Simulation summary

rutile GeO2 (P42/mnm), Rh on Ge's site, net spin 2 μB at charge +1 and 1 μB at charge 0 / DD-r²SCAN (remark: such values missed their lab check) / vertical emission energy for radiative capture of an electron by the defect in charge state +1: 3.15 eV / E_abs for electron photoemission to the conduction band from q = 0 (vertical): 4.59 eV / Eem^vert (h⁺ capture, initial q = 0): 0.41 eV / optical ionization energy (vertical) for hole detrapping from charge +1: 1.85 eV